Simulation summary

Calculations on the (11-20) surface of V3CoNi2Si3 (P3m1) (5.6 Å film) with DFT (LDA) yield a calculated energy band gap of 0.0 eV.